Relaxed structures from a DFT study of SiBrI adsorbed on Mo/Si-terminated tetragonal MoSi2(110)

They can include metastable forms and reference structures, such as a clean host or a free molecule. Learned potentials proposed many of the starting structures, and made any amorphous part.

A slab (BrIMo28Si57), relaxed in rev-vdW-DF2 with the first 42 atoms held:
87
Lattice="12.0174 0 0 -6.0044 10.4182 0 0 0 22.5" pbc="T T F"
Si 10.746 0.245 6
Mo 8.155 0.744 6
Si 5.564 1.243 6
Si 3.021 1.733 6
Mo 0.43 2.232 6
Si 9.857 2.732 6
Si 7.314 3.222 6
Mo 4.723 3.721 6
Si 2.132 4.22 6
Si -0.411 4.71 6
Mo -3.002 5.209 6
Si 6.424 5.708 6
Si 3.881 6.198 6
Mo 1.29 6.697 6
Si -1.301 7.197 6
Si -3.844 7.686 6
Mo 5.583 8.186 6
Si 2.992 8.685 6
Si 0.449 9.175 6
Mo -2.142 9.674 6
Si -4.733 10.173 6
Mo 0 0 8.274
Si 9.426 0.499 8.274
Si 6.884 0.989 8.274
Mo 4.293 1.488 8.274
Si 1.702 1.988 8.274
Si -0.841 2.477 8.274
Mo 8.585 2.977 8.274
Si 5.994 3.476 8.274
Si 3.451 3.966 8.274
Mo 0.86 4.465 8.274
Si -1.731 4.964 8.274
Si 7.744 5.454 8.274
Mo 5.153 5.953 8.274
Si 2.562 6.452 8.274
Si 0.019 6.942 8.274
Mo -2.572 7.441 8.274
Si 6.854 7.941 8.274
Si 4.312 8.431 8.274
Mo 1.721 8.93 8.274
Si -0.871 9.429 8.274
Si -3.413 9.919 8.274
Mo 8.163 0.751 10.521
Mo 0.431 2.228 10.51
Mo 9.012 5.194 10.518
Mo 1.288 6.695 10.51
Mo 5.583 8.19 10.503
Mo -2.141 9.681 10.518
Si 10.747 0.239 10.561
Si 5.564 1.237 10.585
Si 3.016 1.732 10.598
Si 9.874 2.726 10.57
Si 7.33 3.216 10.555
Mo 4.718 3.708 10.587
Si 2.119 4.22 10.555
Si -0.424 4.713 10.555
Si 6.425 5.714 10.583
Si 3.881 6.202 10.588
Si -1.301 7.198 10.556
Si -3.849 7.686 10.556
Si 2.995 8.679 10.561
Si 0.445 9.174 10.566
Si -4.727 10.171 10.565
Mo 0.819 4.468 12.7
Mo -2.572 7.451 12.697
Mo 1.719 8.929 12.712
Mo 6.01 10.404 12.71
Si 9.417 0.465 12.809
Si 6.925 0.944 12.813
Mo 4.3 1.49 12.816
Si 1.64 1.989 12.844
Si -0.806 2.469 12.817
Mo 8.604 2.961 12.785
Si 6.101 3.453 12.798
Si -1.757 4.993 12.819
Si 7.783 5.493 12.825
Mo 5.166 5.988 12.758
Si 2.519 6.464 12.831
Si 0.026 6.937 12.813
Si 6.838 7.95 12.804
Si 4.328 8.426 12.804
Si -0.901 9.417 12.814
Si -3.393 9.9 12.813
Si 3.312 4.012 12.865
Si 4.758 3.753 14.661
Br 4.265 1.46 15.5
I 8.274 2.982 15.545

A slab (BrIMo28Si57), relaxed in rev-vdW-DF2 with the first 42 atoms held:
87
Lattice="12.0174 0 0 -6.0044 10.4182 0 0 0 22.5" pbc="T T F"
Si 10.746 0.245 6
Mo 8.155 0.744 6
Si 5.564 1.243 6
Si 3.021 1.733 6
Mo 0.43 2.232 6
Si 9.857 2.732 6
Si 7.314 3.222 6
Mo 4.723 3.721 6
Si 2.132 4.22 6
Si -0.411 4.71 6
Mo -3.002 5.209 6
Si 6.424 5.708 6
Si 3.881 6.198 6
Mo 1.29 6.697 6
Si -1.301 7.197 6
Si -3.844 7.686 6
Mo 5.583 8.186 6
Si 2.992 8.685 6
Si 0.449 9.175 6
Mo -2.142 9.674 6
Si -4.733 10.173 6
Mo 0 0 8.274
Si 9.426 0.499 8.274
Si 6.884 0.989 8.274
Mo 4.293 1.488 8.274
Si 1.702 1.988 8.274
Si -0.841 2.477 8.274
Mo 8.585 2.977 8.274
Si 5.994 3.476 8.274
Si 3.451 3.966 8.274
Mo 0.86 4.465 8.274
Si -1.731 4.964 8.274
Si 7.744 5.454 8.274
Mo 5.153 5.953 8.274
Si 2.562 6.452 8.274
Si 0.019 6.942 8.274
Mo -2.572 7.441 8.274
Si 6.854 7.941 8.274
Si 4.312 8.431 8.274
Mo 1.721 8.93 8.274
Si -0.871 9.429 8.274
Si -3.413 9.919 8.274
Mo 0.43 2.23 10.509
Mo 4.722 3.722 10.511
Si -0.417 4.706 10.549
Mo -3.002 5.219 10.501
Mo 1.291 6.689 10.501
Si -1.294 7.2 10.55
Mo 5.583 8.185 10.51
Mo -2.142 9.676 10.509
Si 10.747 0.244 10.578
Mo 8.155 0.744 10.613
Si 5.563 1.245 10.578
Si 3.015 1.736 10.562
Si 9.86 2.734 10.591
Si 7.313 3.227 10.589
Si 2.134 4.215 10.555
Si 6.425 5.708 10.558
Si 3.88 6.199 10.559
Si -3.846 7.691 10.556
Si 2.992 8.681 10.589
Si 0.448 9.173 10.592
Si -4.727 10.171 10.562
Mo 4.269 1.499 12.716
Mo 0.857 4.46 12.698
Mo 5.152 5.955 12.715
Mo -2.569 7.446 12.699
Mo -5.98 10.408 12.717
Si 1.676 1.982 12.819
Si -0.807 2.473 12.819
Mo 8.603 3.072 12.777
Si 5.963 3.487 12.817
Si 3.469 3.966 12.81
Si -1.731 5.012 12.783
Si 7.76 5.508 12.781
Si 2.542 6.398 12.781
Si 0.023 6.894 12.784
Si 6.837 7.941 12.809
Si 4.345 8.425 12.809
Mo 1.703 8.832 12.787
Si -0.908 9.438 12.814
Si -3.387 9.926 12.819
Si 9.507 0.493 12.981
Si 6.808 1.018 12.98
Si 8.143 0.689 14.899
Br 1.656 8.597 15.409
I 8.671 3.42 15.569

A slab (BrIMo28Si57), relaxed in rev-vdW-DF2 with the first 42 atoms held:
87
Lattice="12.0174 0 0 -6.0044 10.4182 0 0 0 22.5" pbc="T T F"
Si 10.746 0.245 6
Mo 8.155 0.744 6
Si 5.564 1.243 6
Si 3.021 1.733 6
Mo 0.43 2.232 6
Si 9.857 2.732 6
Si 7.314 3.222 6
Mo 4.723 3.721 6
Si 2.132 4.22 6
Si -0.411 4.71 6
Mo -3.002 5.209 6
Si 6.424 5.708 6
Si 3.881 6.198 6
Mo 1.29 6.697 6
Si -1.301 7.197 6
Si -3.844 7.686 6
Mo 5.583 8.186 6
Si 2.992 8.685 6
Si 0.449 9.175 6
Mo -2.142 9.674 6
Si -4.733 10.173 6
Mo 0 0 8.274
Si 9.426 0.499 8.274
Si 6.884 0.989 8.274
Mo 4.293 1.488 8.274
Si 1.702 1.988 8.274
Si -0.841 2.477 8.274
Mo 8.585 2.977 8.274
Si 5.994 3.476 8.274
Si 3.451 3.966 8.274
Mo 0.86 4.465 8.274
Si -1.731 4.964 8.274
Si 7.744 5.454 8.274
Mo 5.153 5.953 8.274
Si 2.562 6.452 8.274
Si 0.019 6.942 8.274
Mo -2.572 7.441 8.274
Si 6.854 7.941 8.274
Si 4.312 8.431 8.274
Mo 1.721 8.93 8.274
Si -0.871 9.429 8.274
Si -3.413 9.919 8.274
Si 10.744 0.251 10.549
Mo 8.155 0.743 10.51
Mo 0.434 2.247 10.501
Mo 4.722 3.72 10.517
Mo 9.014 5.206 10.548
Mo 1.29 6.695 10.506
Mo 5.581 8.187 10.539
Mo -2.146 9.663 10.527
Si 5.562 1.236 10.555
Si 3.021 1.736 10.561
Si 9.864 2.72 10.565
Si 7.308 3.206 10.574
Si 2.14 4.222 10.565
Si -0.407 4.716 10.555
Si 6.422 5.713 10.588
Si 3.879 6.197 10.575
Si -1.309 7.196 10.582
Si -3.858 7.687 10.617
Si 2.997 8.679 10.567
Si 0.443 9.17 10.557
Si -4.729 10.183 10.565
Mo -0.018 0.061 12.7
Mo 4.296 1.481 12.706
Mo 0.865 4.484 12.71
Mo 5.163 5.93 12.748
Mo 1.714 8.918 12.703
Si 9.405 0.432 12.787
Si 6.901 0.949 12.792
Si 1.679 2.011 12.816
Si -0.808 2.503 12.788
Mo 8.606 2.922 12.79
Si 5.947 3.445 12.824
Si 3.482 3.964 12.834
Si -1.696 4.964 12.798
Si 7.74 5.291 12.818
Si 2.551 6.446 12.806
Si 0.044 6.958 12.805
Mo -2.572 7.449 12.829
Si -0.887 9.434 12.819
Si -3.407 9.977 12.831
Si 6.795 8.107 12.911
Si 4.313 8.45 12.867
Si 7.357 6.661 14.621
I 8.623 3.169 15.542
Br -2.295 7.524 15.491

A slab (BrIMo28Si57), relaxed in rev-vdW-DF2 with the first 42 atoms held:
87
Lattice="12.0174 0 0 -6.0044 10.4182 0 0 0 22.5" pbc="T T F"
Si 10.746 0.245 6
Mo 8.155 0.744 6
Si 5.564 1.243 6
Si 3.021 1.733 6
Mo 0.43 2.232 6
Si 9.857 2.732 6
Si 7.314 3.222 6
Mo 4.723 3.721 6
Si 2.132 4.22 6
Si -0.411 4.71 6
Mo -3.002 5.209 6
Si 6.424 5.708 6
Si 3.881 6.198 6
Mo 1.29 6.697 6
Si -1.301 7.197 6
Si -3.844 7.686 6
Mo 5.583 8.186 6
Si 2.992 8.685 6
Si 0.449 9.175 6
Mo -2.142 9.674 6
Si -4.733 10.173 6
Mo 0 0 8.274
Si 9.426 0.499 8.274
Si 6.884 0.989 8.274
Mo 4.293 1.488 8.274
Si 1.702 1.988 8.274
Si -0.841 2.477 8.274
Mo 8.585 2.977 8.274
Si 5.994 3.476 8.274
Si 3.451 3.966 8.274
Mo 0.86 4.465 8.274
Si -1.731 4.964 8.274
Si 7.744 5.454 8.274
Mo 5.153 5.953 8.274
Si 2.562 6.452 8.274
Si 0.019 6.942 8.274
Mo -2.572 7.441 8.274
Si 6.854 7.941 8.274
Si 4.312 8.431 8.274
Mo 1.721 8.93 8.274
Si -0.871 9.429 8.274
Si -3.413 9.919 8.274
Mo 8.156 0.74 10.519
Mo 0.433 2.236 10.519
Mo 4.728 3.722 10.506
Mo -3.002 5.208 10.52
Si 3.892 6.198 10.547
Mo 5.585 8.184 10.502
Mo -2.146 9.678 10.511
Si 10.744 0.246 10.566
Si 5.571 1.241 10.568
Si 3.021 1.738 10.562
Si 9.86 2.728 10.569
Si 7.315 3.219 10.569
Si 2.137 4.213 10.579
Si -0.417 4.702 10.584
Si 6.433 5.704 10.562
Mo 1.281 6.703 10.569
Si -1.313 7.21 10.563
Si -3.857 7.69 10.561
Si 3.002 8.688 10.564
Si 0.446 9.178 10.599
Si -4.73 10.171 10.564
Mo 4.293 1.496 12.713
Mo 8.585 2.964 12.72
Mo 5.164 5.954 12.705
Mo -2.598 7.455 12.713
Mo 6.012 10.416 12.709
Si 9.402 0.492 12.824
Si 6.903 0.988 12.841
Si 1.682 1.95 12.816
Si -0.801 2.464 12.821
Si 5.967 3.473 12.815
Si 3.496 3.957 12.809
Mo 0.893 4.44 12.779
Si 7.77 5.455 12.83
Si 2.631 6.463 12.773
Si -0.133 6.829 12.829
Si 6.816 7.941 12.813
Si 4.358 8.426 12.83
Mo 1.747 8.939 12.796
Si -0.904 9.455 12.845
Si -3.389 9.925 12.819
Si -1.795 4.931 12.855
Si 0.832 7.722 14.775
I 1.208 5.14 15.565
Br -0.641 8.44 16.37
